- Ba$_{15}$CdZr$_{12}$Ti$_4$O$_{48}$ in Cm, monoclinic: r2SCANh computed band gap 4.05 eV
- Al2VO5 in Cmcm, (110) surface: r2SCAN+U+rVV10 surface energy 1.33 J/m²
- Fe4(P4O13)(PO4)(P2O7) in P-1: r2SCAN+U shear modulus 42 GPa, Young's modulus 109 GPa
- delafossite CuGaO$_2$ in R-3m, rhombohedral: derived from a search for surface states (r2SCAN+rVV10) share of the crystal's semilocal gap that the face keeps 85 %
- LaNiCd in P-62m: DFT (r2SCAN) energy of formation -0.32 eV per atom
- Pb$_7$InZr$_8$O$_{24}$ (lead indium zirconium oxide) in P1, triclinic: B3LYP computed band gap 1.69 eV
- Ti2WGa in P4/mmm: DFT (r2SCAN) volume 15.8 Å³ per atom
- BaLa$_2$O$_4$ (barium lanthanum oxide) in Fd-3m, cubic: r2SCAN+rVV10 elongation of the equilibrium shape 1, flatness of the equilibrium shape 1, mean surface energy of the equilibrium shape 0.972 J/m², formation energy of a 5 nm particle -3.290 eV per atom, sphericity of the equilibrium shape 0.96